Computed values

Within r2SCAN+rVV10, a surface Al atom (bonded to 3 O, and to Cl of the adsorbate; 0.2 Å below the adsorbate-free surface's top heavy atom) beside intact adsorbed AlMe2Cl on bare a-Al2O3 (adsorbed at an areal density of 0.90/nm²) (remark: one small patch, and a learned potential made the glass; at best metastable, as a reacted form is lower) is found to have a d_min(Al–O) of 1.69 Å, a longest Al–O bond of 1.77 Å and an Al(surface)-Cl(adsorbate) bond distance of 2.25 Å.